Calculated properties

aqueous conversion of [CeF3(OH)(H2O)3] (capped trigonal prismatic, singlet) to [CeF3(OH)(H2O)2] (octahedral, singlet), balanced with H2O(l)
functional: ωB97M-V/SMD//B3LYP-D4 with 12 explicit outer waters and a learned potential's vibrations
remark: not checked against measurements; unsure by about 10 kJ/mol
ΔG° at 25 °C: 35.0 kJ mol⁻¹

aqueous conversion of [Zr(C3H2O4)2(OH)(H2O)2]⁻ (pentagonal bipyramidal, singlet, ligand bound by 4 carboxyl O) to [Zr(C3H2O4)2(OH)(H2O)]⁻ (octahedral, singlet, ligand bound by 4 carboxyl O), balanced by liquid water; ligand, in any protonation state: malonate
functional: ωB97M-V/SMD//B3LYP-D4 with no outer waters
remark: not checked against measurements
ΔG° at 25 °C: -1.3 kJ mol⁻¹

the aqueous conversion of [Pb(C3H4N2)2(H2O)2]²⁺ (seesaw, singlet, ligand bound by 2 ring N, protonated at ring N ×2) to [Pb(C3H4N2)2(H2O)3]²⁺ (square pyramidal, singlet, ligand bound by 2 ring N, protonated at ring N ×2), balanced by liquid water; ligand, in any protonation state: imidazole
functional: ωB97M-V/SMD//B3LYP-D4 with 12 explicit outer waters and a learned potential's vibrations
remark: not checked against measurements; unsure by about 10 kJ/mol
ΔG° at 25 °C: 0.0 kJ mol⁻¹

aqueous conversion of [Si(C3H2O4)2(OH)2]²⁻ (octahedral, singlet, ligand bound by 4 carboxyl O) to [Si(C3H2O4)2(OH)2]²⁻ (trigonal bipyramidal, singlet, ligand bound by 3 carboxyl O), ligand, in any protonation state: malonate
functional: PBE0-D3(BJ)/SMD//B3LYP-D4 with no outer waters
remark: not checked against measurements
ΔG° at 25 °C: 3.7 kJ mol⁻¹

aqueous conversion of [Cd(C2H7NO)(OH)(H2O)4]⁺ (octahedral, singlet, ligand bound by 1 amine N, protonated at alcohol O) to [Cd(C2H7NO)(OH)(H2O)2]⁺ (square pyramidal, singlet, ligand bound by 1 alcohol OH and 1 amine N, protonated at coordinated alcohol O), balanced by liquid water; ligand, in any protonation state: ethanolamine
functional: ωB97M-V/SMD//B3LYP-D4 with no outer waters
remark: not checked against measurements
ΔG° at 25 °C: -12.9 kJ mol⁻¹

the aqueous conversion of [Sc(C4H3O6)(H2O)4] (distorted capped trigonal prismatic, singlet, ligand bound by 1 alcohol O and 2 carboxyl O, protonated at alcohol O) to [Sc(C4H4O6)(OH)(H2O)3] (octahedral, singlet, ligand bound by 2 carboxyl O, protonated at alcohol O ×2), balanced by liquid water; ligand, in any protonation state: L-tartrate
functional: r2SCAN-D4/SMD//B3LYP-D4 with no outer waters
remark: not checked against measurements
ΔG° at 25 °C: 18.5 kJ mol⁻¹

aqueous conversion of [Ta(C6H4O2)2(OH)(H2O)2] (pentagonal bipyramidal, singlet, ligand bound by 4 phenolic O) to [Ta(C6H4O2)(C6H5O2)(OH)2(H2O)] (octahedral, singlet, ligand bound by 3 phenolic O, protonated at phenolic O), balanced by liquid water; ligand, in any protonation state: catecholate
functional: r2SCAN-D4/SMD//B3LYP-D4 with no outer waters
remark: not checked against measurements
ΔG° at 25 °C: -1.4 kJ mol⁻¹

the aqueous conversion of [Mn(C6H5O7)(OH)(H2O)4]²⁻ (distorted octahedral, sextet, ligand bound by 1 carboxyl O, protonated at alcohol O) to [Mn(C6H5O7)(OH)(H2O)]²⁻ (trigonal bipyramidal, sextet, ligand bound by 1 alcohol OH and 2 carboxyl O, protonated at coordinated alcohol O), balanced by liquid water; ligand, in any protonation state: citrate
functional: LC-ωPBE-D3(BJ)/SMD//B3LYP-D4 with no outer waters
remark: not checked against measurements
ΔG° at 25 °C: -54.2 kJ mol⁻¹

aqueous conversion of [TeO3]²⁻ (trigonal pyramidal, singlet) to [TeO2(OH)2]²⁻ (seesaw, singlet), balanced with H2O(l)
functional: ωB97M-V/SMD//B3LYP-D4 with no outer waters
remark: not checked against measurements
ΔG° at 25 °C: 11.5 kJ mol⁻¹

aqueous conversion of [Ga(C8H4O4)(H2O)4]⁺ (octahedral, singlet, ligand bound by 2 carboxyl O) to [Ga(C8H5O4)(OH)(H2O)3]⁺ (trigonal bipyramidal, singlet, ligand bound by 1 carboxyl O, protonated at carboxyl O), balanced by liquid water; ligand, in any protonation state: phthalate
functional: PBE0-D3(BJ)/SMD//B3LYP-D4 with no outer waters
remark: not checked against measurements
ΔG° at 25 °C: 7.0 kJ mol⁻¹

aqueous conversion of [Y(C6H4O2)(OH)(H2O)5] (dodecahedral, singlet, ligand bound by 2 phenolic O) to [Y(C6H4O2)(OH)(H2O)3] (octahedral, singlet, ligand bound by 2 phenolic O), balanced by liquid water; ligand, in any protonation state: catecholate
functional: r2SCAN-D4/SMD//B3LYP-D4 with no outer waters
remark: not checked against measurements
ΔG° at 25 °C: 10.1 kJ mol⁻¹

the aqueous conversion of [FeCl3(OH)(H2O)]⁻ (trigonal bipyramidal, sextet) to [FeCl3(OH)]⁻ (tetrahedral, sextet), balanced by liquid water
functional: PBE0-D3(BJ)/SMD//B3LYP-D4 with no outer waters
remark: not checked against measurements
ΔG° at 25 °C: -22.8 kJ mol⁻¹

the aqueous conversion of [Co(C7H3NO4)(H2O)3] (distorted octahedral, quartet, ligand bound by 2 carboxyl O and 1 ring N) to [Co(C7H3NO4)(H2O)2] (trigonal bipyramidal, quartet, ligand bound by 2 carboxyl O and 1 ring N), balanced by liquid water; ligand, in any protonation state: dipicolinate
functional: PBE0-D3(BJ)/SMD//B3LYP-D4 with no outer waters
remark: not checked against measurements
ΔG° at 25 °C: 10.6 kJ mol⁻¹

aqueous conversion of [CeF2(OH)(H2O)5]⁺ (dodecahedral, singlet) to [CeF2(OH)(H2O)3]⁺ (octahedral, singlet), balanced with H2O(l)
functional: ωB97M-V/SMD//B3LYP-D4 with no outer waters
remark: not checked against measurements
ΔG° at 25 °C: -4.3 kJ mol⁻¹

aqueous conversion of [Zn(H2PO4)3(H2O)3]⁻ (octahedral, singlet, ligand bound by 2 phosphoryl O and 1 phosphoryl OH, protonated at coordinated phosphoryl O and phosphoryl O ×5) to [Zn(H2PO4)3(H2O)]⁻ (tetrahedral, singlet, ligand bound by 3 phosphoryl O, protonated at phosphoryl O ×6), balanced by liquid water; ligand, in any protonation state: phosphate
functional: LC-ωPBE-D3(BJ)/SMD//B3LYP-D4 with no outer waters
remark: not checked against measurements
ΔG° at 25 °C: -23.3 kJ mol⁻¹

aqueous conversion of [Ru(C2H8N2)3]³⁺ (octahedral, doublet, ligand bound by 6 amine N) to [Ru(C2H8N2)2(C2H9N2)(OH)]³⁺ (octahedral, doublet, ligand bound by 5 amine N, protonated at amine N), balanced by liquid water; ligand, in any protonation state: ethylenediamine
functional: LC-ωPBE-D3(BJ)/SMD//B3LYP-D4 with no outer waters
remark: not checked against measurements
ΔG° at 25 °C: 36.2 kJ mol⁻¹